formula	case	method	remark	mean bond length ⟨r⟩ of the stretching bonds [Å]	Cartesian harmonic force constant k coupling the two atoms along their bond [eV/Å²]	H-bond length, H to C or O [Å]
OH-terminated α-cristobalite SiO2(101) with 4.9 single Si-OH groups per nm²	band of the O-H stretch of weakly hydrogen-bonded OH bonded to Si (3 modes per cell) at the reacting site after the step O-SiMe3* + Al2Me6 → O-Al2Me5* + SiMe4 (earlier: SiMe3(NMe2) binds at O-H and loses NMe2 as HNMe2), 1.6 nm² cell	r²SCAN+rVV10	the product may have lower forms	0.966	47.7	2.44